Computed values

DFT (r2SCAN) run on Ca2CuTaO6 in P21/m, no. 11 finished: density of states at the Fermi energy including spin-orbit interaction = 0.05 per eV per atom, cohesive energy per atom with spin-orbit coupling (SOC) = 5.86 eV/atom
DFT (r2SCAN) run on La2CuIn2 in C2/m finished: unscreened Drude plasma frequency ħω_p = 2.24 eV, smallest principal Drude plasma energy ħω_p = 1.95 eV, lowest plasmon energy = 11.61 eV, Q_LSP (−ε′/ε″) at 633 nm = 0.01, total solar absorptance of an opaque surface = 46 %, VLT (10 nm film) = 27 %